Calculations on the ZrTiInN (0001) surface in P-3m1 with DFT (r2SCAN) yield an E_surf of 1.92 J m-2.